We ran r²SCAN on Sr$_{4}$IrAu [P4/mmm] (remark: doubtful) and found that its phonon-induced electrical resistivity parallel to the basal plane at room temperature is 30.28 μΩ·cm, its c-axis electron-phonon resistivity at room temperature is 34.65 μΩ·cm, its electron-phonon coupling constant λ is 0.073 and its electron mean free path (EMFP) at room temperature is 34.66 nm.
When KSrHgAs [F$\bar{4}$3m] (keeping the KSrHgSb lattice) is calculated with r²SCAN, the average nearest-neighbor distance is 3.509 Å and the mean As-site bond distance (CN = 8) is 3.509 Å.